We ran r2SCAN on Ba5Cl2O9Ru2 (P63/mmc, No. 194) and found that its magnetic moment is 0.00 μB per atom. When S4TaV (P2/m, No. 10) is calculated with r2SCAN+rVV10, the magnetic moment is 0.00 μB per atom. When Cu2O3 (Ia-3, No. 206) is calculated with r2SCAN, the magnetic moment is 0.00 μB per atom. We ran r2SCAN on Ag3LiO6Ru2 (C2/m, No. 12) and found that its magnetic moment is 0.33 μB per atom. When Cu5Mo4O30Sr10W (C2/m, No. 12) is calculated with r2SCAN, the magnetic moment is 0.00 μB per atom. We ran r2SCAN+U on Cl6PuTl2 (C2/m, No. 12) and found that its magnetic moment is 0.44 μB per atom. We ran r2SCAN+U on Bi2NiO6Tc (P21/c, No. 14) and found that its magnetic moment is 0.10 μB per atom. We ran r2SCAN on F6KPuRb (P-31c, No. 163) and found that its magnetic moment is 0.44 μB per atom. When NaPtO(SO4) (C2/c) is calculated with r2SCAN, the magnetic moment is 0.00 μB per atom. When Fe2O4V (C2/m, No. 12) is calculated with r2SCAN+U, the magnetic moment is 0.14 μB per atom. Experiment gives Fe2O4V (spinel, Fd-3m) a saturation moment per atom of 0.109 μB (4 K). We ran r2SCAN on B2GdO6Rb3 (P-3m1, No. 164) and found that its magnetic moment is 0.58 μB per atom. When FeNi4Ir (Cmmm) is calculated with r2SCAN, the magnetic moment is 1.12 μB per atom. When BeHO5Pu (C2/c, No. 15) is calculated with r2SCAN, the magnetic moment is 0.00 μB per atom. We ran r2SCAN on Na3AuIn3O8 (C2/m) and found that its magnetic moment is 0.00 μB per atom. When AlCo2Ti3 (P4/mmm, No. 123) is calculated with r2SCAN, the magnetic moment is 0.47 μB per atom. We ran r2SCAN+U on AlCr3O6 (P-3m1, No. 164) and found that its magnetic moment is 0.00 μB per atom. When Fe2Ni3 (R-3m, No. 166) is calculated with r2SCAN, the magnetic moment is 1.56 μB per atom. As measured, Fe0.4Ni0.6 (alloy, Fm-3m) has a saturation moment per atom of 1.45 μB. When Cl12Cs3Pu4 (Im-3, No. 204) is calculated with r2SCAN+U, the magnetic moment is 1.21 μB per atom. We ran r2SCAN+rVV10 on KAgPuBr6 (P-31c) and found that its magnetic moment is 0.00 μB per atom. We ran r2SCAN on Co2Ni3Rh (C2/m, No. 12) and found that its magnetic moment is 1.17 μB per atom. When C2Fe2Na5O14P2 (Pm, No. 6) is calculated with r2SCAN+U, the magnetic moment is 0.00 μB per atom. When HfFeGa5 (P4/mmm) is calculated with r2SCAN, the magnetic moment is 0.00 μB per atom. We ran r2SCAN+U on CoF6FrV (C2/m, No. 12) and found that its magnetic moment is 0.11 μB per atom. When BaCoNiP2 (I-4m2) is calculated with r2SCAN, the magnetic moment is 0.00 μB per atom.